DFT results

We ran PET-OMAD-S (machine-learned potential) on Pt2AsN3 [P2_1, No. 4] (remark: doubtful: the cell and its end members may not have kept one structure) and found that its mixing energy relative to PtN2 and PtAs2 in the Pa-3 structure is 318.0 meV/atom.